r²SCAN predicts that an O atom (bonded to 1 In, 2 Ga and 1 Zn; 2.84 Å from the defect) at an O vacancy holding two H (charge +2; as one H on metal and a hydroxyl; the missing O was bonded to 2 In, 1 Ga and 1 Zn; nearest metals Ga at 1.9 Å, Zn at 2.1 Å, In at 2.3 Å, In at 2.5 Å and Zn at 3.3 Å) in amorphous phase of InGaZnO4 (3 K/ps quench) (remark: such values missed their lab check; a learned potential made the glass) has a NQCC C_Q for ¹⁷O of -2.27 MHz and an electric field gradient asymmetry parameter of 0.79.